* SnIn₈ [I4/mmm]: r²SCAN electrons per atom (filled shells, In 5s) 1.3, band centre from the Fermi level (filled shells, In 5s) -4.52 eV, electrons per atom (filled shells, In 5p) 1.7, band centre from the Fermi level (filled shells, In 5p) -3.67 eV, electrons per atom (filled shells, Sn 5s) 1.6, band centre from the Fermi level (filled shells, Sn 5s) -6.53 eV